compound, system, theory, remark, "overall free-energy barrier ΔG‡ (25 °C, largest climb from the reactants or any earlier minimum) [kJ mol⁻¹]"
HF-induced splitting of In(OH)₂(H₂O)-PH₂ (InP model cluster) at its In–P bond under aqueous conditions, "microsolvated by 2 additional H2O, etchant at 1 M, associative route (new group binds the metal first), not the lowest identified", ωB97M-V/C-PCM//B3LYP-D4, "this method missed its lab check; the metal has fewer neighbors than in many solids, so may react far more easily than its film; the metal may hold too few waters; ωB97M-V's barriers on metals are below measured ones", 98.4